Simulation summary

rev-vdW-DF2 predicts that PdPtSi (F-43m) (+1.5% strain applied along the [001] axis) has an electronic DOS in a window of about ±0.2 eV centered on the Fermi energy of 0.425 states/eV per atom, a Fermi-surface average of vF of 6.813 10⁵ m/s, a total energy per atom referenced to zero strain of -1.856 meV per atom and a uniaxial stress (+ tensile, − compressive) of -1.385 GPa.